ωB97M-V//ωB97X-D3(BJ) gives gaseous W(CO)4(thf)⁺ (cation of: tetracarbonyl(tetrahydrofuran)tungsten) a GS spin multiplicity of 2.
ωB97M-V//ωB97X-D3(BJ) gives gaseous Mo(NCMe)2 (name: bis(acetonitrile)molybdenum) a GS spin multiplicity of 3.